{"compound": "amorphous InGaZnO4 (cooled at 3 K/ps)", "system": "O atom (bonded to 1 In, 1 Ga and 1 Zn at 1.85 to 2.09 Å), defect-free, quenched sample 1", "method": "DFT (r2SCAN)", "remark": "such values missed their lab check; a learned potential made the glass", "¹⁷O QCC (C_Q) [MHz]": 5.32, "electric field gradient asymmetry parameter": 0.64}
{"compound": "dissociation of adsorbed CH3NHC into adsorbed CH2NHC and H on Ir(111)", "method": "r2SCAN+rVV10//rev-vdW-DF2", "remark": "the same calculation in rev-vdW-DF2 missed its lab check", "forward barrier E_a,fwd, referenced to the adsorbed reactant [eV]": 0.98}
{"compound": "the reaction Ni(iPr-dad)2* → Ni(CH3CH(CH3)NCHCHNC(CH3)CH3)(iPr-dad)* + H* on Al/Ni-terminated NiAl(110) precovered with 12.2 Al per nm²", "system": "1.64 nm² cell, iPr-dad: 1,4-diisopropyl-1,4-diazabutadiene", "method": "optB88-vdW//rev-vdW-DF2", "remark": "the same calculation in rev-vdW-DF2 missed its lab check on clean surfaces' barriers; it binds differently on the clean surface", "change in transition-state energy from the clean surface, with both energies relative to the gas [eV]": 0.01}
{"compound": "dissociation of adsorbed SiH2OH into adsorbed SiHOH and H on W(110)", "method": "harmonic transition-state theory on optB88-vdW//rev-vdW-DF2", "remark": "the same calculation in rev-vdW-DF2 missed its lab check on barriers", "common logarithm of the rate constant of the back reaction in s⁻¹ per site, at 300 °C and unit coverages": 9.3}
{"compound": "gas-phase ion-pair formation e⁻ + Sn(NMe2) → Sn⁺ + NMe2⁻ + e⁻", "method": "B2GP-PLYP-D3(BJ)//ωB97X-D3(BJ)", "remark": "not checked against measurements", "thermochemical reaction threshold ΔE(0 K) [eV]": 9.21}
{"compound": "a-InGaZnO (In:Ga:Zn = 2:1:2)", "system": "In atom (bonded to 6 O; 3.98 Å from the defect) at an O vacancy (charge 0; the missing O was bonded to 1 In, 1 Ga and 2 Zn; nearest metals Zn at 1.5 Å, Ga at 1.7 Å, In at 1.9 Å, Zn at 2.6 Å and Zn at 3.6 Å)", "method": "LAK on r2SCAN geometries", "remark": "such values missed their lab check, which had only other elements; a learned potential made the glass", "C_Q (e²qQ/h) of ¹¹⁵In [MHz]": 267}
{"compound": "hexagonal La2O3", "space_group": "P-3m1", "system": "Al on La's site next to F on O's site, in its lowest form at each charge", "method": "DFT (r2SCAN)", "remark": "not checked against measurements", "(+/0) charge transition level above the VBM [eV]": 3.92, "pressure coefficient of ε(+1/0) − E_V [meV/GPa]": 6, "shift per unit pressure of the (+1/0) trap depth measured from the conduction band edge, E_C − E_T [meV/GPa]": -4}
{"compound": "rs-AlN with 33.3 cation% Yb", "system": "unstressed, disorder represented by a single Al32Yb16N48 quasirandom cell", "method": "DFT (PBEsol)", "remark": "not checked against measurements", "a-axis lattice constant [Å]": 4.355}
{"compound": "iPrOH adsorbed on α-cristobalite SiO2(101) with 2.4 OSiMe3 and 2.4 OH per nm²", "system": "molecularly adsorbed at 0.61 per nm²", "method": "RPBE-D3//r2SCAN+rVV10", "remark": "not checked against measurements; one of several forms of this termination", "adsorption energy, negative when adsorption is favourable [eV]": -0.69}
{"compound": "gaseous RhF6", "system": "name: rhodium hexafluoride", "method": "ωB97M-V//ωB97X-D3(BJ)", "remark": "not checked against measurements; probably too low, as the hole spreads too widely; spin-contaminated", "ionization energy without geometry relaxation [eV]": 14.63}
{"compound": "cyclo[C(C(CH2)(CH3))CHCHC(CH3)CHCH]* → cyclo[C(C(CH)(CH3))CHCHC(CH3)CHCH]* + H* on Ru(0001)", "method": "harmonic transition-state theory on r2SCAN+rVV10//rev-vdW-DF2", "remark": "the same calculation in rev-vdW-DF2 missed its lab check on barriers", "log10(k_1/s⁻¹), forward step, T = 200 °C": 9.4, "log10(k_1/s⁻¹), forward step, T = 300 °C": 10.1, "log10(k_1/s⁻¹), forward step, T = 400 °C": 10.5, "common logarithm of the rate constant of the back reaction in s⁻¹ per site, at 300 °C and unit coverages": 6.9, "log10 of the reactive sticking probability at 300 °C": 0.0}
{"compound": "a-InGaZnO (In:Ga:Zn = 1:3:6)", "system": "O atom (of those within 4 Å) whose 1s level changes most at an O vacancy (charge +2)", "method": "r2SCAN with a full core hole", "remark": "such values missed their lab check; a learned potential made the glass; some sites aren't minima in HSE06; some sites include a lasting rearrangement of the glass", "3-site mean of the normalised first moment M_1/M_0 of the O K-edge XAS for absorbers bonded to 1 In, 1 Ga and 1 Zn (528–548 eV integration window, 1 eV broadening, calibrated against the measured ZnO peak) [eV]": 538.47, "4-site mean of the normalised first moment M_1/M_0 of the O K-edge XAS for absorbers bonded to 1 In, 1 Ga and 2 Zn (528–548 eV integration window, 1 eV broadening, calibrated against the measured ZnO peak) [eV]": 538.50, "mean change in the oxygen K-edge X-ray absorption onset energy of the same atom on introducing the defect (17 sites) [eV]": -0.26, "chemical shift of the O K absorption edge onset relative to the same atom with no defect (bottom of the range over 17 sites) [eV]": -1.11, "ΔE_onset (O K-edge XAS, same atom with defect minus without, max over 17 sites) [eV]": 0.44, "1σ scatter of the energy shift of the O K-edge XAS onset over 17 sites [eV]": 0.45}
{"compound": "Pt", "space_group": "Fm-3m", "system": "free-standing 0.46 nm diameter [110] nanowire, 3 atoms per repeat, 300 K, current along the wire", "method": "r2SCAN on rescaled PBEsol geometries", "remark": "not checked against measurements; functionals differ widely on its moments; its moments gain little, and may vanish with more k-points; another spin state competes", "ballistic conductance G_b [G₀]": 4.16, "ballistic conductance per unit area [×10¹⁵ S/m²]": 1.96, "(G_bal/A)/(G_bal/A)_bulk": 0.962, "conductivity relative to bulk at the same constant relaxation time": 1.06, "majority-spin fraction of the ballistic conductance [%]": 40}
{"compound": "interstitial hydrogen in amorphous indium zinc oxide (In:Zn = 1:3)", "system": "153-atom model no. 6", "method": "DD-PBE0 + transition-state theory with r2SCAN prefactors", "remark": "a learned potential made the glass; the activation energy is too high, to judge by measurements", "base-10 logarithm of the defect diffusivity in cm²/s at 100 °C in the +1 charge state": -21.9, "base-10 logarithm of the defect diffusivity in cm²/s at 200 °C in the +1 charge state": -17.5, "base-10 logarithm of the defect diffusivity in cm²/s at 300 °C in the +1 charge state": -14.7, "base-10 logarithm of the defect diffusivity in cm²/s at 400 °C in the +1 charge state": -12.8}
{"compound": "silicon (100) surface (2×1) whose dimers each carry one hydrogen atom and one OH group, with all the groups on the same side of the row", "system": "C atom (in a molecule with no bond to the surface; bonded to 3 H and C) of intact adsorbed EtOH, θ = 0.85 nm⁻²", "method": "PBEsol ΔSCF on r2SCAN+rVV10 geometries", "C 1s XPS peak position on a binding-energy scale zeroed at the adsorbate-free surface's vacuum level and calibrated with one measured line [eV]": 289.49}
{"compound": "hydrogen interstitial close to the amorphous HfO2/amorphous SiO2 interface", "system": "on the a-SiO2 side, 0.7 Å from interface 2, bonds: 1 O at charge +1, 1 Hf at charge -1", "method": "hybrid DFT (HSE06)", "remark": "one site in one model; its depth differs with its charge", "total spin magnetic moment (q = -1) [μB]": 0.00, "d_min of the H atom (bond to Hf, q = -1) [Å]": 1.834, "IAO atomic charge of H for the defect in charge state -1 [e]": -0.30}
{"compound": "first intermediate in the aqueous oxidation of the Ge-Ge bond of GeF3-GeH3 (a cluster model of germanium) by H2O2", "system": "3 further explicit waters, etchant at 1 mol/L, multistep oxidation; at this point: with the bond broken and nothing in its place", "method": "B3LYP-D4/C-PCM", "Ge-Ge bond distance (bond to the leaving group) [Å]": 5.530}
{"compound": "Langmuir–Hinshelwood step NH3* + I* → NH2* + HI* on the Al-terminated (110) face of γ-TiAl", "method": "r2SCAN+rVV10//rev-vdW-DF2", "remark": "not checked against measurements; the slab's lower magnetic state isn't used", "reaction energy at infinite separation of the adsorbed species [eV]": 1.17}
{"compound": "H atom adsorbed on Mo(110) at an O precoverage of 10.7 nm⁻²", "system": "slab cell with a surface area of 1.12 nm²", "method": "RPBE//rev-vdW-DF2", "remark": "the same calculation in rev-vdW-DF2 missed its lab check on clean surfaces; the layer rearranges into a lower form than its reference; the layer has a lower arrangement that the search missed", "formation energy with H2(g) as the reference state [eV]": -0.31, "change in adsorption energy relative to the clean surface (positive = weaker binding) [eV]": 0.27}
{"compound": "polar orthorhombic (Pca21) HfO2 with Sr on 3.12% of the cation sites and compensating vacancies on 1.56% of the O sites", "system": "(001) film at -2% biaxial strain, one quasi-random Hf31SrO63 cell, uniform polarization reversal with the polar and spacer layers swapping roles", "method": "r2SCAN+rVV10", "volume per cation site at the transition state [Å^3]": 32.48, "calculated energy band gap (at the transition state) [eV]": 4.45}
{"compound": "monoclinic HfO2", "system": "bromine atom occupying an oxygen lattice site, most stable configuration of each charge state", "method": "hybrid DFT (HSE06)", "remark": "the supercell may bias an open shell's anisotropy; not checked against measurements", "hydrostatic strain-induced shift in formation energy for charge state q = 0 at ΔV/V = -1.5% [meV]": 162, "hydrostatic strain-induced shift in formation energy for charge state q = 0 at ΔV/V = +1.5% [meV]": -190, "strain-induced shift in formation energy under -2% in-plane biaxial strain on (001), charge state q = 0 [meV]": 651, "strain-induced shift in formation energy under +2% in-plane biaxial strain on (001), charge state q = 0 [meV]": -606, "ΔE_f (q = 0) at -1% strain under uniaxial stress along [100] [meV]": 48, "ΔE_f (q = 0) at +1% strain under uniaxial stress along [100] [meV]": -57}
{"compound": "gaseous CrO2H2", "system": "name: dihydridodioxochromium", "method": "ωB97X-D3(BJ)", "net Hirshfeld charge on the Cr atom [e]": 0.70, "net charge on each O atom from Hirshfeld population analysis [e]": -0.27, "net charge on each H atom from Hirshfeld population analysis [e]": -0.08}
{"compound": "alpha-quartz GeO2", "space_group": "P3121", "system": "interstitial C", "method": "r2SCAN with HSE06 band edges", "remark": "a lower state may be missing; an unsure finite-size correction; the host's gap may be too narrow; not converged with the cell's size", "(4+/2+) charge transition level above the VBM [eV]": 2.02, "(4+/2+) charge transition level below the CBM [eV]": 3.47}
{"compound": "ZnEt2 adsorbed on bare GaN(10-10)", "system": "molecularly adsorbed at 0.55 per nm²", "method": "ωB97M-V//r2SCAN+rVV10", "remark": "not checked against measurements; at best metastable, as a reacted form is lower in r2SCAN+rVV10", "adsorption energy, negative when adsorption is favourable [eV]": -1.62}
{"compound": "reaction ZrI4* → ZrI3* + I* on Si-terminated ZrSi2(021) (axes c < a < b)", "method": "rev-vdW-DF2", "length of the breaking Zr-I bond in the transition state [Å]": 3.40, "imaginary frequency of the transition state (magnitude, rigid slab) [cm^-1]": 10, "net charge on the adsorbate at the saddle point (Bader partitioning) [e]": -0.38, "ZPE(TS) − ZPE(reactant state) [eV]": 0.00}
{"compound": "the product complex of the gas-phase ligand exchange Ir(acac)(CO)2 + Zn(C2H5)2 → Ir(C2H5)(CO)2 + Zn(C2H5)(acac)", "system": "singlet; acac: acetylacetonate", "method": "ωB97X-D3(BJ)", "iridium–oxygen distance for the bond that the reaction cleaves [Å]": 2.13, "Mayer bond order (MBO) of the Ir–O bond cleaved during the reaction": 0.19, "zinc–carbon distance for the bond that the reaction cleaves [Å]": 2.91, "Mayer bond order (MBO) of the Zn–C bond cleaved during the reaction": 0.09, "separation of the iridium and carbon atoms between which the reaction forms a bond [Å]": 2.13, "Mayer bond order for the iridium–carbon bond established in the course of the reaction": 0.82}
{"compound": "a free-standing (111) film of 5 cation layers cut from polar orthorhombic (Pca21) Hf0.5Zr0.5O2", "system": "polar axis c, Hf and Zr in alternate planes, 1×2 cell, with 3 × (OH⁻ added on the positive face and H⁺ added on the negative face) per 91 Å² cell", "method": "r2SCAN+rVV10", "remark": "not checked against measurements; includes the effect of the field from its faces' net charge", "surface excess stress per side of the slab, parallel to the 7.14 Å cell axis (negative if compressive) [N/m]": 4.79, "excess in-plane normal force per unit width per face perpendicular to the 7.14 Å cell edge (positive in tension) [N/m]": 3.20, "per-face excess shear stress magnitude along the 7.14 Å cell vector [N/m]": 0.18}
{"compound": "the gas-phase reaction AlH2(NH2) → AlH(NH2) + H", "method": "r2SCAN-D4//PBE0-D3(BJ)", "remark": "not checked against measurements", "BDE at 298 K [kJ mol⁻¹]": 342.1}
{"compound": "aqueous conversion of [Zr(C4H3O6)(OH)(H2O)3] (pentagonal bipyramidal, singlet, ligand bound by 1 alcohol O and 2 carboxyl O, protonated at alcohol O) to [Zr(C4H4O6)(OH)2(H2O)2] (octahedral, singlet, ligand bound by 2 carboxyl O, protonated at alcohol O ×2)", "system": "balanced by liquid water; ligand, in any protonation state: L-tartrate", "method": "ωB97M-V/SMD//B3LYP-D4 with no outer waters", "remark": "not checked against measurements", "standard Gibbs energy change (ΔG°, 25 °C) [kJ mol⁻¹]": 13.5}
{"compound": "BN", "space_group": "F-43m", "system": "W on B's site, charge +1, 2 unpaired electrons", "method": "hybrid DFT (HSE06)", "remark": "from a small supercell, whose images affect the defect strongly", "direction-independent on-site spring constant k of tungsten [eV/Å²]": 43.9}
{"compound": "aqueous [GeCl4(OH)(H2O)]⁻", "system": "octahedral, singlet", "method": "ωB97M-V/SMD//B3LYP-D4 with no outer waters", "lowest Ge–Cl WBI": 0.61, "largest WBI among the Ge–Cl bonds": 0.69, "WBO(Ge–OH)": 0.67, "WBI(Ge–OH₂)": 0.26}
{"compound": "NH2/NH-terminated amorphous Si3N4 (4.3 NH2/nm², 4.3 NH/nm²)", "system": "reaction N-H* + Hf(NMe2)4 → N-Hf(NMe2)3* + HNMe2 (Hf(NMe2)4 = tetrakis(dimethylamido)hafnium) at a full inhibitor layer of butyltrihydroxysilane (bound by Si(nBu)(OH)3 + NH2* → SiC4H11O3* + NH3; 3.4 per nm²), less one molecule per cell,, 1.16 nm² surface unit cell, gas-phase pressure of 10 Pa", "method": "transition-state theory on optB88-vdW//r2SCAN+rVV10", "remark": "not checked against measurements; an unconfirmed saddle; its edge-sharing tetrahedra may be unusually reactive; one patch of a glass that a learned potential made; the reference layer relaxed to a lower form; the slab has a lower form; with estimated vibrations", "common logarithm of the forward reaction rate coefficient (per second, from the adsorbed state) at 250 °C": -6.9}